Computed values

When La on Dy's site in Dy2O3 in Ia-3 (on the 8a site with 6 O neighbours at a mean 2.28 Å, with the pure elements as reservoirs) is calculated with rev-vdW-DF2 with HSE06 band edges (remark: the guest's 4f shell is frozen; not checked against measurements), the defect formation enthalpy with the Fermi energy at midgap is 0.56 eV and the energetically most favorable charge state, Fermi level halfway between VBM and CBM is 0.00 e. When an isolated He⁰–Pd⁰ atom pair (lowest electronic state found, relative to the separate atoms) is calculated with scalar-relativistic LDA (remark: not checked against measurements), the interaction energy at a separation of 0.3 Å is 809.8 eV, the interaction energy at a separation of 0.35 Å is 560.8 eV, the interaction energy at a separation of 0.4 Å is 393.8 eV, the interaction energy at a separation of 0.45 Å is 280.7 eV, the interaction energy at a separation of 0.5 Å is 203.2 eV and the interaction energy at a separation of 0.6 Å is 111.5 eV. We ran PBE0-D3(BJ) on the gas-phase reaction TiCp(OMe)3 → TiCpH(OMe)2 + HCHO (remark: not checked against measurements) and found that its ΔH‡_298K for a single step is 220.4 kJ/mol and its ΔS‡ (298 K, 1 bar), one step is -22 J/(mol K). We ran r²SCAN on Pt_i in MgO (magnesia) and found that its nearest-neighbor Pt-O distance (charge state +2) is 1.94 Å, its nearest-neighbor Pt-O distance (charge state +1) is 1.97 Å and its nearest-neighbor Pt-O distance (charge state 0) is 1.96 Å.